Simulation summary

crystal & symmetry & case & method & remark & highest-frequency Γ mode without LO–TO splitting [cm^-1] \\
\hline
CsPbCl3 & Pm-3m & lattice parameters set to CsYbCl3 values & hybrid DFT (HSE06) & without LO-TO splitting & 180 \\
Ga2Al2BP5 & R3m & lattice parameters set to Ga2Al2BAs5 values & PET-OMAD-S (machine-learned potential) & without LO-TO splitting & 644 \\
Y2Sc3AgSe8 & R3m & - & MACE-MPA-0 (machine-learned potential) & without LO-TO splitting & 262 \\
Ag3Cd & Pm-3m & lattice parameters set to Ag3In values & WC & without LO-TO splitting & 160 \\
CaZrN2 & R-3m & external pressure of 3 GPa & DFT (r2SCAN) & without LO-TO splitting & 626 \\
NbW2Si6 & C222 & - & DFT (PBEsol) & without LO-TO splitting & 429 \\
CuInTe2 & I-42d & (110) biaxial strain, ε = -1% & PET-OMAD-S (machine-learned potential) & without LO-TO splitting & 186 \\
Li2NaInCl6 & R3 & -2.4% biaxial strain in the (10-10) plane & DFT (r2SCAN) & without LO-TO splitting & 296 \\
Tl2Te & C2/m & on the lattice of In2Te & DFT (PBEsol) & without LO-TO splitting & 111 \\
Co2HfSi2 & I4/mmm & (110) biaxial strain, ε = -2% & DFT (PBEsol) & without LO-TO splitting & 561 \\
HgZn4Te5 & R3m & external pressure of 0.5 GPa & DFT (PBEsol) & without LO-TO splitting & 197 \\
Zr4Au3In & P4/mmm & - & SevenNet-0 (machine-learned potential) & without LO-TO splitting & 165 \\